DFT results

A neutral K interstitial in K2ZrF6 (C2/c) (54-atom cell) was studied in r2SCAN+rVV10, where its calculated widest band gap in the vicinity of the Fermi level equals 6.036 eV and its calculated ε(lowest unoccupied) − ε(highest occupied) equals 0.234 eV.

The (110) facet of ordered Ga₀.₅In₀.₅As (Pmc2₁) (10.7 Å thick layer) was studied in LAK, where its ionization potential equals 5.15 eV.

Within PET-OMat-S (machine-learned potential), a Na-for-W substitution in hexagonal tungsten disilicide (1 of 9 replaced) is found to have an energy of substitution of 3.49 eV.

The (11-20) surface of CsRhSe2 (R3m) (5.8 Å film) was studied in MS-PBEl, where its electron affinity (EA) equals 2.80 eV.

A neutral La vacancy (site 1 of 2) in La2Y3LuO9 (P3m1) (45-atom cell) was studied in LDA, where its cell spin magnetic moment equals 2.999 Bohr magnetons and its maximum atom-resolved spin moment equals 0.342 Bohr magnetons.

A K-for-La substitution (12-fold site) in La₂Sn₅ (P2/m) (1 of 8 replaced) was studied in HSE, where its density of states within about 0.4 eV of the Fermi energy equals 0.400 states/eV per atom.

The neutral C vacancy in a sheet of Ta₂CS₂ (tantalum carbosulfide) (cell size N_atoms = 35) was studied in r²SCAN, where its density of states within about 0.4 eV of the Fermi energy equals 0.313 states/eV per atom.

The (010) facet of TaAu₅ (Amm2) (7.0 Å thick layer) was studied in r²SCAN, where its surface energy equals 1.19 J m-2.

A Li-for-Cu substitution in Sc₂Rh₅CuB₂ (P4/mbm) (1 of 4 replaced) was studied in HSE, where its density of states within about 0.4 eV of the Fermi energy equals 0.329 states/eV per atom.

Y₃Sc₅N₈ (C2/m) was studied in LDA, where its calculated ε(lowest unoccupied) − ε(highest occupied) equals 0.000 eV.

A neutral Ge-on-Ni antisite (next to 6 Ga, 1 Ge and 6 Ni) in Ni₄Ga₃Ge (R3) (32-atom simulation cell, with respect to the elemental phases) was studied in HSE (remark: doubtful: it includes the strain energy of another functional's geometry), where its defect formation energy equals 3.05 eV.

The (112̄0) facet of ordered Ga₀.₇₅Al₀.₂₅As (P3m1) (10.0 Å thick layer) was studied in r²SCAN, where its calculated energy gap equals 1.63 eV. Measurements on Ga0.75Al0.25As (alloy, F-43m) find a band gap of 1.81 eV (film, 300 K, direct, reflectivity).

Within PET-OMat-S (machine-learned potential), the (100) facet of Cr₅Mn (C2/m) (12.6 Å thick layer) is found to have a surface energy of 3.24 J m-2.

Within MACE-MPA-0 (machine-learned potential), Sc₂IrPt (P4/mmm) is found to have a ΔHf of -1.13 eV per atom.

ZrTiVN₄ (Cmc2₁) was studied in SOGGA (remark: doubtful: it includes the strain energy of another functional's geometry), where its ΔE_mix vs. Cmcm ZrTi₂N₄ and Cmcm ZrV₂N₄ equals -9.517 meV atom⁻¹.

The (112̄0) facet of Cd₂Hg₂SSe₃ (P3m1) (10.7 Å thick layer) was studied in MS-PBEl (remark: doubtful: it includes the strain energy of another functional's geometry), where its surface energy equals 0.12 J m-2.